Computed values

1. bare Co(0001), surface Co atom (bonded to 9 Co, and to 2 C and Ru of the adsorbate; 0.3 Å above the adsorbate-free surface's top heavy atom) beside intact adsorbed RuCp2, coverage 1.19 per nm²: RPBE ΔSCF on r2SCAN+rVV10 geometries (remark: its lab check passed, but had no case like this; partly dissociated, with a bond stretched by over 18%; at best metastable, as a reacted form is lower; about the mean of a spin-split line) Co 2p3/2 core-level shift with respect to the substrate line -0.07 eV